Calculated properties

Li3Sn (R-3m, rhombohedral) was studied in PBE, where its cell volume per atom equals 18 A^3/atom.
Within HSE06, Pb2OF2 (P42/nmc) is found to have a calculated smallest direct gap of 4.08 eV.
V2SiP (Pmn21) was studied in r2SCAN, where its E_f equals -0.6 eV per atom.
Within r2SCAN, Co3Ni (P4/mmm, tetragonal) is found to have a magnetic moment of 1.6 Bohr magnetons per atom.